First-principles data

* TaPt6Pb (Amm2), +1% biaxial strain in (100), no Poisson relaxation: r2SCAN mean distance to the nearest neighbour 2.757 Å, shortest distance from Pt to its first shell of neighbours 2.705 Å, longest distance from Pt to its first shell of neighbours 3.175 Å